DFT results

Q: What does mTASK give for LiBa2AgAs2 (P-6m2)?
A: The me* is 0.11 m₀.

Q: What does r²SCAN give for Zn3Mg2S2Te3 (Imm2, no. 44)?
A: The me* is 0.18 m₀.

Q: What does PBEsol+D3 give for Cd2MgBeTe3Se (Cm, no. 8)?
A: The me* is 0.12 m₀.

Task: estimate the MVS result for Mg7HgO8 (Pmmm).
Answer: me* 0.41 m₀

Q: What does M11-L give for PdCs2H6 (Fm-3m, no. 225)?
A: The me* is 0.88 m₀.

Q: What does HSE06 give for TlLiS (P3m1, no. 156) (remark: doubtful)?
A: The me* is 0.47 m₀.

Task: estimate the HSE06 result for CdPb4SSe4 (I-4m2).
Answer: me* 0.77 m₀

Q: What does r²SCAN give for HfSc2SrO6 (R-3, no. 148)?
A: The me* is 1.41 m₀.

Task: estimate the r²SCAN result for Zn4Cd4S5Se3 (P3m1, no. 156).
Answer: me* 0.15 m₀

Task: estimate the HSE06 result for thallium(III) phosphate (I-4, no. 82) (remark: doubtful: it relaxed to a cell whose proportions differ from the given one's by over 8%).
Answer: me* 0.76 m₀

Q: What does LAK give for Bi2Ba3Se6 (R-3m, no. 166)?
A: The me* is 0.42 m₀.

Task: estimate the r2SCAN+SOC result for Zn4MgSSe4 (R3m, no. 160).
Answer: me* 0.16 m₀

Q: What does GLLB-SC give for YTlSe2 (P63/mmc) (remark: doubtful)?
A: The me* is 0.44 m₀.

Q: What does LDA give for Cs2BaMg2S4 (C2/m)?
A: The me* is 0.31 m₀.

Task: estimate the r2SCAN+rVV10 result for Sn2H3Br (Cmcm) (remark: doubtful).
Answer: me* 0.44 m₀

Task: estimate the r²SCAN result for Ga2Al3P3As2 (R3m).
Answer: me* 0.35 m₀